First-principles data

HSEsol gives Fe2RuNi2Cu in C2 (spins up-up-down) (remark: doubtful: the run may have ended in a false, metastable or unconverged electronic or spin state) a ΔE vs. the FM-start solution of 87.19 meV per Fe atom.